First-principles data

Compound; Space group; Theory; Result
Sc4GeTe4; C2/m; r2SCAN+rVV10; "absorption of a small sphere in water (400 to 700 nm) 14 μm²/μm³; absorption of a small sphere in water (700 to 1350 nm) 3.0 μm²/μm³"
sanguite (KCuCl3); -; DFT (r2SCAN); "electron density of states mass 18 m_e; effective density of conduction states at 300 K 1.9e+21 per cm³; distance to the next conduction band of its spin 0.00 eV; hole mass 9.4 m_e; hole density of states mass 13 m_e; effective density of valence states at 300 K 1.1e+21 per cm³"